First-principles data

compound	case	method	remark	energy of the electron-impact ionisation cross-section maximum [eV]
gaseous pyridine	-	binary-encounter-Bethe (BEB) theory on Hartree-Fock orbitals with an ωB97M-V threshold	not checked against measurements	78
gaseous CF3CH2CF3	name: 1,1,1,3,3,3-hexafluoropropane	binary-encounter-Bethe (BEB) theory on Hartree-Fock orbitals with an ωB97M-V threshold	not checked against measurements; its ionization threshold is unsure	122
gaseous n-C4F9	name: nonafluorobutyl radical	binary-encounter-Bethe (BEB) theory on Hartree-Fock orbitals with an ωB97M-V threshold	not checked against measurements	128
gaseous dmae	name: 2-dimethylaminoethoxyl radical	binary-encounter-Bethe (BEB) theory on Hartree-Fock orbitals with an ωB97M-V threshold	not checked against measurements	82
gaseous SiCl4	name: silicon tetrachloride	binary-encounter-Bethe (BEB) theory on Hartree-Fock orbitals with an ωB97M-V threshold	not checked against measurements	72
gaseous (SiMeCl2)2	name: 1,1,2,2-tetrachloro-1,2-dimethyldisilane	binary-encounter-Bethe (BEB) theory on Hartree-Fock orbitals with an ωB97M-V threshold	not checked against measurements	71
gaseous C6F5	name: pentafluorophenyl radical	binary-encounter-Bethe (BEB) theory on Hartree-Fock orbitals with an ωB97M-V threshold	not checked against measurements; its ionization threshold is unsure	107
gaseous c-C2H4O	name: ethylene oxide	binary-encounter-Bethe (BEB) theory on Hartree-Fock orbitals with an ωB97M-V threshold	not checked against measurements	83
gaseous hmds	name: bis(trimethylsilyl)aminyl radical	binary-encounter-Bethe (BEB) theory on Hartree-Fock orbitals with an ωB97M-V threshold	not checked against measurements	73
gaseous HNEtMe	name: ethylmethylamine	binary-encounter-Bethe (BEB) theory on Hartree-Fock orbitals with an ωB97M-V threshold	not checked against measurements	76
gaseous GaF2Cl	name: chlorodifluorogallium	binary-encounter-Bethe (BEB) theory on Hartree-Fock orbitals with an ωB97M-V threshold	not checked against measurements	100
gaseous C2H5F	name: fluoroethane	binary-encounter-Bethe (BEB) theory on Hartree-Fock orbitals with an ωB97M-V threshold	not checked against measurements; its ionization threshold is unsure	90
gaseous C3F8	name: octafluoropropane	binary-encounter-Bethe (BEB) theory on Hartree-Fock orbitals with an ωB97M-V threshold	not checked against measurements; its ionization threshold is unsure	130
gaseous OSiMe3	name: trimethylsiloxyl radical	binary-encounter-Bethe (BEB) theory on Hartree-Fock orbitals with an ωB97M-V threshold	not checked against measurements	78
gaseous GeH2Cl2	name: dichlorogermane	binary-encounter-Bethe (BEB) theory on Hartree-Fock orbitals with an ωB97M-V threshold	not checked against measurements	68
gaseous CF3CH2CHF2	name: 1,1,1,3,3-pentafluoropropane	binary-encounter-Bethe (BEB) theory on Hartree-Fock orbitals with an ωB97M-V threshold	not checked against measurements; its ionization threshold is unsure	116